First-principles data

We ran HSE on orthorhombic RaAg2SiS4 [I222, orthorhombic] and found that its calculated Eg (direct) is 2.582 eV and its mh* (harmonic average over directions) is 0.472 m₀.